DFT-r2SCAN gives HfSi2 (I4/mmm) an average DOS within approximately ±0.2 eV of the Fermi level of 0.577 states/eV per atom and a Fermi velocity averaged over the Fermi surface of 6.082 10⁵ m/s.